DFT results

r²SCAN run on monoclinic Mg3Au4Al7 (No. 12) finished: interband contribution to ε_2 at 0.5 eV = 87, interband contribution to ε_2 at 0.75 eV = 68, interband contribution to ε_2 at 1 eV = 60, interband contribution to ε_2 at 1.25 eV = 45, interband contribution to ε_2 at 1.5 eV = 33, interband contribution to ε_2 at 2 eV = 23
r²SCAN run on monoclinic Ni3Ru2Pt4 (No. 12) finished: Ni 3d partial density of states at the Fermi level per eV per Ni atom = 1.12, Ru 4d partial density of states at the Fermi level per eV per Ru atom = 1.57, Pt 5d partial density of states at the Fermi level per eV per Pt atom = 0.75
r2SCAN+rVV10 run on monoclinic Ta6TeSe2 (No. 12) finished: V_zz at the Te nucleus = 16.9 ×10²¹ V/m², Te quadrupolar asymmetry parameter η_Q = 0.22
HSE run on orthorhombic La5B4N9 (No. 57) finished: calculated E_g (direct) = 2.20 eV, calculated band gap including spin-orbit coupling = 2.20 eV
r²SCAN run on SrCaLa2 (R3m) finished: lightness (L*) = 81, redness (a*) = 1, CIE b* = 0.00, C*_ab = 1
r²SCAN run on trigonal BaMgAsH (No. 156) finished: effective mass of holes in the a–b plane = 0.58 m_e, c-axis hole effective mass = 1.4 m_e
r²SCAN run on orthorhombic V3Rh (No. 63) finished: Re(ε) at 633 nm = -9.8, imaginary part of the dielectric constant at a wavelength of 633 nm = 32
r²SCAN run on monoclinic La8In2Al (No. 12) finished: plasma frequency ω_p = 2.06 eV, root mean square (RMS) electron velocity on the Fermi surface = 2.35 ×10⁵ m/s, λ × ρ_0 = 29.4 ×10⁻¹⁶ Ω m², minimum unscreened plasma frequency = 1.90 eV, plasma frequency along the direction where it is highest = 2.32 eV, best-axis ρλ = 24.6 ×10⁻¹⁶ Ω m²
r2SCAN+U shifted to the HSE06 gap run on triclinic Hg3MoSe2F6 (No. 2) finished: calculated offset of the absorption onset above the band gap = 0.99 eV, direct absorption edge (α = 10 μm⁻¹) = 3.80 eV, linear absorption coefficient (direct transitions, 589 nm) = 0.15 per μm, ideal solar cell efficiency η (thickness L = 0.5 μm, direct absorption) = 8.0 %
r2SCAN+rVV10 run on hexagonal K2Se2 (No. 189) finished: electron DOS mass m_de = 0.90 m_e, 300 K effective density of conduction-band states N_C = 2.2e+19 cm⁻³, energy separation between the two lowest conduction bands = 0.13 eV, m_h = 1.7 m_e, hole density-of-states effective mass = 2.9 m_e, effective density of states for holes at room temperature = 1.2e+20 cm⁻³
r2SCAN+rVV10 run on rhombohedral Y7NBr12 (No. 148) finished: Y 4d partial density of states at the Fermi level per eV per Y atom = 0.84, N 2p partial density of states at the Fermi level per eV per N atom = 0.012, Br 4p partial density of states at the Fermi level per eV per Br atom = 0.045
r²SCAN run on orthorhombic La2PtSi (No. 38) finished: reflectance at 450 nm = 43 %, reflectance at 550 nm = 50 %, reflectance at 633 nm = 53 %, reflectance at 650 nm = 53 %